Computed values

| formula | space group | system | functional | remark | result |
|---|---|---|---|---|---|
| monoclinic hafnium dioxide | P21/c, #14 | baddeleyite structure, axes a < b < c, β = 100°, in uniaxial strain normal to (001), lateral lattice held | r2SCAN | - | relative change in volume ΔV/V0 under 1.2% tensile strain 1.2 %; relative change in volume ΔV/V0 under 3% tensile strain 3.0 %; relative change in volume ΔV/V0 under 4.5% tensile strain 4.5 %; relative change in volume ΔV/V0 under 6% tensile strain 6.0 %; relative change in volume ΔV/V0 under 6.8% tensile strain 6.8 %; relative change in volume ΔV/V0 under 7.5% tensile strain 7.5 % |
| an extra Ru atom in amorphous Y2Si2O7 | - | charge +2, mean over cells' lowest sites | r2SCAN | a learned potential made the glass | Bader charge on the Ru atom 1.11 e; net spin moment 2 μB |
| CsCl-type LaAg | - | r2SCAN structure | r2SCAN with spin–orbit coupling + Boltzmann transport with a constant mean free path | not checked against measurements; the lattice has imaginary phonons at 295 K in one or more functionals | transverse ordinary magnetoresistance Δρ/ρ0 (three-axis mean, B × mean free path = 100 T·nm) 0.30 %; transverse ordinary magnetoresistance Δρ/ρ0 (three-axis mean, B × mean free path = 1000 T·nm) 17 %; orbital magnetoresistance with field parallel to current (average of three axes, B times mean free path = 100 T nm) 0.073 %; orbital magnetoresistance with field parallel to current (average of three axes, B times mean free path = 1000 T nm) 2.8 % |
| interstitial H in amorphous In-Ga-O with an In/Ga atomic ratio of 2/1 | - | mean over sites | HISS + transition-state theory with r2SCAN prefactors | a learned potential made the glass; not checked against measurements; only 10 of 32 sites gave a value; in r2SCAN it would probably ionise first at some sites; a larger cell would probably lower r2SCAN's barrier at most sites | lg(k/s⁻¹) at 100 °C of the lowest-barrier reaction turning metal-bound H into hydroxyl, q = -1 -5.5; lg(k/s⁻¹) at 250 °C of the lowest-barrier reaction turning metal-bound H into hydroxyl, q = -1 -0.1; lg(k/s⁻¹) at 400 °C of the lowest-barrier reaction turning metal-bound H into hydroxyl, q = -1 3.0 |